At the r2SCAN meta-GGA level, CsZn4P2As in P4/mmm shows a V/N of 22.0 Å³ per atom.
According to DFT (PBEsol), Ag7Zr6F31 in #148 (uniaxial strain ε = -1% along [11-20]) has a computed band-gap energy of 2.61 eV.
At the HSE06 hybrid DFT level, Fe4CoNi2 in #42 (+3% (001) biaxial strain, out-of-plane dimension fixed) shows an average DOS within approximately ±0.2 eV of the Fermi level of 0.349 states/eV per atom, a spin polarisation in the vicinity of the Fermi level of -33.40 % and a maximum local spin moment of 3.103 μ_B.
According to PET-MAD-S 1.6 (machine-learned potential), MgCd2Hg2Te5 in #119 (uniaxial strain ε = +2% along [001]) has a total energy per atom referenced to zero strain of 0.838 meV per atom and a σ_uniaxial (tensile > 0) of 0.406 GPa.
According to r2SCAN meta-GGA, Cs2Li2ZrSe4 in #21 has a computed lowest direct bandgap of 2.974 eV.
At the DFT (PBEsol) level, ScTiTa2O8 in #3 shows a V/N of 11.3 Å³ per atom.
At the DFT (PBEsol) level, Zr6AlSi in #187 shows an E_form of -0.36 eV atom⁻¹.
According to HSE06+BSE, K2NaGeOF5 in #107 has a ground-state direct-exciton binding energy of 1.878 eV, an E_opt (first bright exciton) of 3.467 eV and a BSE refractive index at 589 nm of 1.558.
According to HSE06 hybrid DFT, ZnAl4As4S in #160 has a stiffness matrix element C33 of 147.7 GPa, a stiffness matrix element C44 of 37.03 GPa, an isotropic Poisson ratio (VRH) of 0.261, a longitudinal acoustic velocity (polycrystalline average) of 5.896 km s⁻¹, an isotropic aggregate VS of 3.353 km s⁻¹ and a ΘD (elastic) of 393.5 K.
According to r2SCAN meta-GGA, Zn3SeTe2 in #9 has a me* of 0.11 m_0.
At the r2SCAN meta-GGA level, H4CrO2Cl2 in #12 (parallel magnetic moments) shows a magnetic moment per atom of 0.44 μB per atom.
At the HSE06 hybrid DFT level, Ti2CoSb in #11 shows an average DOS within approximately ±0.2 eV of the Fermi level of 0.409 states/eV per atom.
According to r2SCAN meta-GGA, NaAlTe2 in #122 has a V/N of 33.8 Å³ per atom.
According to SevenNet-l3i5+D3(BJ) (machine-learned potential), Ba4Zr3O10 in #139 has a Voigt–Reuss–Hill shear modulus of 74.01 GPa, an E_Hill of 187.1 GPa, a stiffness matrix element C11 of 264.1 GPa, a stiffness matrix element C12 of 63.10 GPa, a stiffness matrix element C13 of 72.65 GPa and a stiffness matrix element C33 of 242.2 GPa.
At the DFT (PBEsol) level, Fr3RbBrCl3 in #38 shows an E_form of -1.89 eV atom⁻¹.
At the HSE06 hybrid DFT level, Ba2Zn2PSbO in #8 (lattice parameters set to Ba2Zn2PAsO values) shows a computed band-gap energy of 0.98 eV.